Calculated properties

## M-phase (P21/c) HfO₂ (001) film with 6 layers of metal ions and vacuum on both sides, 2×1 cell, bare, doped with 2 N for O and 1 O vacancy per 53 Å² cell, dopants in the second cation layer
one-shot HSE06 on r2SCAN+rVV10 orbitals and geometries results
remark: the same calculation in r2SCAN+rVV10 missed its lab check
segregation energy relative to the middle of the film (negative if favorable): -0.004 eV per N